crystal  symmetry  system  method  remark  result
monoclinic gallium sesquioxide  -  Zn–In defect pair (ZnGa–InGa), charge 0, spin 1/2, on the Ga site with 4 O at a mean 1.84 Å and the Ga site with 6 O at a mean 2.00 Å, about Cs symmetry, nucleus: Ga with 6 O at 1.92 to 2.08 Å, 2.05 Å from the atom with the most spin, mean of 2 alike  r²SCAN on HSE06 geometries  -  quadrupole coupling eQVzz/h of ⁶⁹Ga 12.9 MHz; net spin on the atom (in its Voronoi cell) -0.007 electrons
WO(NH2)Cl3···NH3 precursor complex on the gas-phase protolysis pathway to WO(NH2)2Cl2 + HCl  -  singlet  ωB97M-V//ωB97X-D3(BJ)  not checked against measurements  enthalpy at 298 K relative to the separated reactants -103.0 kJ/mol
Zn at the Ta-terminated Cu(111)/B1-TaN(111) coincidence interface  -  one solute atom per 0.72 nm², matched at 13:9 surface cells, rotated by 13.9°, TaN strained by -2.3% and -2.3%  RPBE  the same calculation in r2SCAN missed its lab check; an idealized interface, with no sites tried inside the TaN; the partner has distorted; the conductor would break within itself first  Rice-Wang change in the work of separation per solute atom (negative if embrittling) (solute on the Cu fracture surface) -0.13 eV
a 5-atom Re cluster on bare cubic TaN(100), distorted  -  lowest heaped or upright form  GGA-PBEsol  a soft, vacancy-free slab, unlike the real crystal  shortest Re-Re distance within the cluster 2.47 Å; shortest distance to a surface N atom 2.04 Å; net Bader charge on the cluster -0.46 e; net Hirshfeld spin moment on the cluster 0.0 μB; adhesion energy against the free cluster frozen in this shape (positive if bound) 14.41 eV
decomposition of adsorbed CH2NH to adsorbed CH2 and adsorbed NH on Al/Ru-terminated RuAl(110)  -  -  harmonic transition-state theory on RPBE//rev-vdW-DF2  -  log10 of the forward rate constant in s⁻¹ (200 °C) 1.2; log10 of the forward rate constant in s⁻¹ (300 °C) 3.4; log10 of the forward rate constant in s⁻¹ (400 °C) 4.9; log10 of the backward rate constant in s⁻¹ (300 °C, per site at unit coverages) -0.6; log10 of the reaction probability per collision from the gas (300 °C) -5.4
initially bare Mo(100), then modified (added F: 10.1 per nm²)  -  recoil ejection of Mo from the surface, kick along the outward normal to the Mo atom, which has 9 Mo-Mo and 2 Mo-F bonds to the surface and lies 1.43 Å below the highest atom, 0.79 nm² cell at 0 K  r²SCAN molecular dynamics  not checked against measurements  outward kinetic energy left to the Mo once it has escaped (estimated after a recoil of 9.609 eV) 0.38 eV; outward kinetic energy left to the Mo once it has escaped (estimated after a recoil of 11.59 eV) 2.62 eV
HfO2  Pca21  Al on Hf's site next to Al on Hf's site, charge -1, spin 1/2, about C1 symmetry, nucleus: O with 1 Al at 1.87 Å and 2 Hf at 2.15 to 2.26 Å, 2.85 Å from the atom with the most spin  r²SCAN on HSE06 geometries  this charge is never the stable one; the electron may be partly the host's own; in a test radical the isotropic part was over 25% off the all-electron value  isotropic ¹⁷O hyperfine coupling a -8.43 MHz; axial ¹⁷O hyperfine coupling b (A∥ = a + 2b) -6.97 MHz
zinc monoxide (ZnO)  -  S–Cu defect pair (SO–CuZn), charge +2, spin 1/2, about C1 symmetry, nucleus: Zn with 4 O at 1.91 to 2.03 Å and 1 Cu at 2.59 Å, 2.59 Å from the atom with the most spin  HSE  the isotropic part lacks core polarization  isotropic ⁶⁷Zn hyperfine coupling a -7.26 MHz; axial ⁶⁷Zn hyperfine coupling b (A∥ = a + 2b) 0.82 MHz
antipolar Pbca phase of Hf0.5Zr0.5O2 with 6.25% of the cations replaced by Al, another 6.25% by Gd and 3.12% of the O atoms removed for charge compensation  -  stress-free, one quasi-random Hf14Zr14Al2Gd2O62 cell  HSE06 on r²SCAN+rVV10 geometries  not checked against measurements; 4f levels left out  highest filled level relative to the polar Pca21 phase's (aligned at the anions) -0.01 eV; lowest empty level relative to the polar Pca21 phase's (aligned at the anions) 0.32 eV
Ge(111), with one Br on each top Ge atom  -  etch step (*Ge)3GeBr + HCl(g) → (*Ge)2GeBrCl + *GeH (HCl breaking the Ge-Ge back bond), 1.25 nm² cell  HSE06-D3(BJ)//r²SCAN+rVV10 with a ωB97M-V cluster correction  r2SCAN+rVV10 missed its lab check on barriers  activation barrier (from the adsorbed state) 3.60 eV; transition-state energy (relative to the separated reactants) 3.42 eV; reverse barrier 1.69 eV; overall barrier (largest rise from any state to a later one) 3.60 eV
near-interface V_O, amorphous HfO2 on 1L WSe2  -  3.2 Å into the amorphous HfO2 from interface 1, at a site bonded to 3 Hf, Fermi level at the VBM of monolayer WSe2, against O2 molecules  HISS  one site in one model; the defect moves or rebonds away from this site; not checked against measurements  formation energy (charge +1) 4.33 eV; formation energy (charge 0) 6.19 eV
TaTiN2  I41/amd  Nb at an interstitial site (Nb_i), an ordered alloy  r²SCAN  not checked against measurements; it pushes an atom of Ti off its site  solution energy (against bulk Nb) 7.95 eV